Computed values

Task: estimate the r²SCAN+rVV10 result for TlTe2 (C2/c).
Answer: volumetric mass density 6.92 g/cc, ΔE vs. competing phases 57 meV per atom, cohesion energy 2.58 eV atom⁻¹ and DOS at the Fermi level 0.04 per eV per atom

Q: What does DFT-r2SCAN give for C2InKO6 (Pbcn, orthorhombic)?
A: The volumetric mass density is 3.51 g/cc, the ΔE vs. competing phases is 37 meV per atom and the cohesion energy is 5.26 eV atom⁻¹.